Simulation summary

* AlGaB<sub>2</sub>N<sub>4</sub> (Cm, #8): HSE06@PBE calculated smallest valence-to-conduction band gap at the same k-point 5.409 eV
* wurtzite MgTe (P6<sub>3</sub>mc, #186): DFT (PBEsol) calculated smallest valence-to-conduction band gap at the same k-point 2.138 eV [experiment: band gap = 3.49 eV (β, wurtzite, direct)]
* SnSi<sub>4</sub>C<sub>5</sub> (I-4, #82), at 12 GPa: GLLB-SC calculated smallest valence-to-conduction band gap at the same k-point 3.368 eV
* NbVO5 (Cm), +1.6% biaxial strain in the (001) plane: GW (G0W0@PBE) calculated smallest valence-to-conduction band gap at the same k-point 3.293 eV